Computed values

RbMgInBr6 in P312 / PBEsol+D3(BJ) (remark: doubtful) / directionally averaged hole effective mass (harmonic mean): 1.520 m₀
PbSn2S2Se in Cmc21 / DFT (r2SCAN) / directionally averaged hole effective mass (harmonic mean): 0.368 m₀
ordered CrSe1.5S0.5 in Cm / rVV10 (remark: doubtful) / directionally averaged hole effective mass (harmonic mean): 2.293 m₀ / GH: 21.49 GPa / isotropic Young's modulus in the Voigt–Reuss–Hill (VRH) scheme: 54.63 GPa / maximum zone-centre phonon frequency ω_max of the modelled cell: 410.7 cm⁻¹ / maximum site-projected spin moment: 0.746 μ_B / alloy formation enthalpy from the P63/mmc parent compounds CrS2 and CrSe2: -0.383 meV per atom
CdMg3S3Se in Pmm2 / WC (remark: doubtful) / directionally averaged hole effective mass (harmonic mean): 0.577 m₀
ZnCd3Al4As4O4 in P1 / BLYP / directionally averaged hole effective mass (harmonic mean): 0.602 m₀
AuCuGa2O4 in P-6m2 / LAK / directionally averaged hole effective mass (harmonic mean): 0.923 m₀
HgGa4P4S in R3m / DFT (PBEsol) / directionally averaged hole effective mass (harmonic mean): 0.207 m₀
GaAl4N5 in R3m / DFT (PBEsol) / directionally averaged hole effective mass (harmonic mean): 0.683 m₀ / GH: 116.3 GPa / isotropic Young's modulus in the Voigt–Reuss–Hill (VRH) scheme: 292.0 GPa / elastic stiffness constant C11: 394.8 GPa / elastic stiffness constant C12: 120.1 GPa
BAl3P3Sb in Amm2 / vdW-DF-cx / directionally averaged hole effective mass (harmonic mean): 0.295 m₀
BaMgSO in Cmcm / DFT (PBEsol) / directionally averaged hole effective mass (harmonic mean): 0.748 m₀ / maximum zone-centre phonon frequency ω_max of the modelled cell: 662.1 cm⁻¹
Cs3NbO4 in Imm2 / BLYP (remark: doubtful) / directionally averaged hole effective mass (harmonic mean): 5.408 m₀
KZnHgGaSe4 in I-4 / TASK (remark: doubtful) / directionally averaged hole effective mass (harmonic mean): 0.835 m₀
Ag2AuTlTiS4 in P-42m / vdW-DF-cx / directionally averaged hole effective mass (harmonic mean): 0.598 m₀
BaPb2Te3 in P-3m1 / revTPSS / directionally averaged hole effective mass (harmonic mean): 0.333 m₀
Ba2LaAgF8 in I4/mmm / r2SCAN+D4 (remark: doubtful) / directionally averaged hole effective mass (harmonic mean): 9.022 m₀
LaGaSe2 in P21 / DFT (PBEsol) / directionally averaged hole effective mass (harmonic mean): 0.435 m₀ / GH: 37.27 GPa / isotropic Young's modulus in the Voigt–Reuss–Hill (VRH) scheme: 92.11 GPa / Poisson's ratio (Voigt–Reuss–Hill average): 0.236 / polycrystalline longitudinal sound velocity: 4.119 km/s
Ga3BN2P2 in P-4m2 / DFT (PBEsol) (remark: doubtful: the gap is so narrow that the bands may be inverted) / directionally averaged hole effective mass (harmonic mean): 0.213 m₀
KCuC2 in P4/mmm / vdW-DF3-opt2 / directionally averaged hole effective mass (harmonic mean): 1.008 m₀
GaAl2B2N5 in Cm / DFT (LDA) (remark: doubtful) / directionally averaged hole effective mass (harmonic mean): 0.838 m₀
Cs2HfCl4Br2 in C2/m / DFT (PBEsol) (remark: doubtful) / directionally averaged hole effective mass (harmonic mean): 2.620 m₀
Ga2AlNP2 in I-4m2 / MS-PBEl (remark: doubtful: the cell isn't fully relaxed) / directionally averaged hole effective mass (harmonic mean): 0.295 m₀
ordered Cs0.5Li0.5H in R3m / hybrid DFT (HSE06) (remark: doubtful) / directionally averaged hole effective mass (harmonic mean): 0.887 m₀
AgLiCdO2 in C2/m / DFT (r2SCAN) / directionally averaged hole effective mass (harmonic mean): 0.281 m₀
Li2H6SO3 in Amm2 / rVV10 / directionally averaged hole effective mass (harmonic mean): 1.200 m₀ / maximum zone-centre phonon frequency ω_max of the modelled cell: 3481 cm⁻¹
RbCsMgBr2Cl2 in I4mm / r2SCAN+D3(BJ) / directionally averaged hole effective mass (harmonic mean): 1.933 m₀
Mg2CdZn2Te5 in I-4m2 / MS-PBEl / directionally averaged hole effective mass (harmonic mean): 0.334 m₀
CdSbO2I in P21/m / DFT (r2SCAN) / directionally averaged hole effective mass (harmonic mean): 0.793 m₀ / GH: 14.42 GPa / isotropic Young's modulus in the Voigt–Reuss–Hill (VRH) scheme: 39.75 GPa / Poisson's ratio (Voigt–Reuss–Hill average): 0.379 / polycrystalline longitudinal sound velocity: 3.454 km/s
ordered Sn0.5Si0.5O2 in P2/c / rVV10 (remark: doubtful) / directionally averaged hole effective mass (harmonic mean): 2.029 m₀
PbZn3TeS3 in Pm / DFT (r2SCAN) / directionally averaged hole effective mass (harmonic mean): 0.915 m₀ / maximum zone-centre phonon frequency ω_max of the modelled cell: 313.4 cm⁻¹
Ag2Ga2GeO6 in C2/m / DFT (r2SCAN) / directionally averaged hole effective mass (harmonic mean): 1.855 m₀ / maximum zone-centre phonon frequency ω_max of the modelled cell: 672.1 cm⁻¹
Rb3YCl6 in R-3 / HSE03 (remark: doubtful) / directionally averaged hole effective mass (harmonic mean): 4.778 m₀
Cs2PdCl4 in P4/mmm / optB88-vdW (remark: doubtful) / directionally averaged hole effective mass (harmonic mean): 4.521 m₀